Computed values

orthorhombic Sn2Y [Cmcm] / MACE-MPA-0 (machine-learned potential) / volume: 26.5 Å³ per atom